r²SCAN+rVV10 run on amorphous TiO2 with 4.1 OH per 100 Å² of surface, reaction O-H* + Ru(acac)3 → O-Ru(acac)2* + Hacac (Ru(acac)3 = tris(acetylacetonato)ruthenium), 1.46 nm² cell (remark: one patch of a glass that a learned potential made) finished: length of the new Ru-O bond in the product = 1.94 angstrom
r²SCAN+rVV10 run on amorphous WO3 with an OH density of 4.1 nm⁻², as a model of native W oxide, reaction O-H* + Ru(dmpd)2 → O-Ru(dmpd)* + Hdmpd (Ru(dmpd)2 = bis(2,4-dimethylpentadienyl)ruthenium), 1.46 nm² cell (remark: one patch of a glass that a learned potential made) finished: length of the new Ru-O bond in the product = 2.04 angstrom
r²SCAN+rVV10 run on hydroxylated monoclinic ZrO2(-111), with 4.5 bridging OH per nm², reaction O-H* + Ru(EtCp)(NC4H4) → O-Ru(EtCp)* + pyrrole (Ru(EtCp)(NC4H4) = (ethylcyclopentadienyl)(pyrrolyl)ruthenium), 1.33 nm² cell finished: length of the new Ru-O bond in the product = 1.95 angstrom
r²SCAN+rVV10 run on amorphous RuO2 film on Ru(0001) bearing 3.8 OH/nm² (model of the native oxide on Ru), reaction OH* + AcOH → OAc* + H2O (AcOH = acetic acid), 1.57 nm² cell (remark: one patch of a glass that a learned potential made; the path is probably at a poor site) finished: length of the new Ru-O bond in the product = 2.11 angstrom
r²SCAN+rVV10 run on amorphous SiO2 with 4.1 OH per 100 Å² of surface, reaction Ru(tmm)(CO)3 → Ru(tmm)(CO)2* + CO (Ru(tmm)(CO)3 = tricarbonyl(trimethylenemethane)ruthenium), 1.45 nm² cell (remark: one patch of a glass that a learned potential made; the slab has a lower form) finished: length of the new Ru-O bond in the product = 2.35 angstrom
r²SCAN+rVV10 run on w-CoO(0001) with a bridging OH density of 5.7 × 10¹⁴ cm⁻² (Co native oxide model), reaction O-H* + Ru(EtCp)2 → O-Ru(EtCp)* + EtCpH (Ru(EtCp)2 = bis(ethylcyclopentadienyl)ruthenium), 1.40 nm² cell finished: length of the new Ru-O bond in the product = 2.17 angstrom
r²SCAN+rVV10 run on OH/NH-covered β-Si3N4(0001), with 6.0 OH nm⁻² and 6.0 NH nm⁻², reaction O-H* + RuCp2 → O-Ru(C5H5)* + CpH (RuCp2 = bis(cyclopentadienyl)ruthenium), 1.50 nm² cell (remark: the slab has a lower form) finished: length of the new Ru-O bond in the product = 1.91 angstrom
r²SCAN+rVV10 run on amorphous HfO2 with 6.7 OH per nm², reaction Ru(dmbd)(CO)3 → Ru(dmbd)(CO)2* + CO (Ru(dmbd)(CO)3 = tricarbonyl(2,3-dimethylbutadiene)ruthenium), 1.19 nm² cell (remark: one patch of a glass that a learned potential made; other bonds change too) finished: length of the new Ru-O bond in the product = 2.34 angstrom
r²SCAN+rVV10 run on Cu2O(100) slab with 5.6 bridge-bonded OH per nm² (native Cu oxide model), reaction O-H* + Ru(EtCp)2 → O-Ru(EtCp)* + EtCpH (Ru(EtCp)2 = bis(ethylcyclopentadienyl)ruthenium), 1.43 nm² cell finished: length of the new Ru-O bond in the product = 1.96 angstrom